Simulation summary

compound & space group & case & method & result \\
\hline
orthorhombic NiMnGe & - & (0 1 0) facet, thickness t = 7.3 Å & DFT-PBEsol & net spin moment 1.06 Bohr magnetons per atom \\
Nb2WMo3 & Cmmm & neutral Nb-on-W antisite, 36-atom cell & DFT-HSE06 & DOS near EF (about ±0.4 eV) 0.461 states/eV per atom \\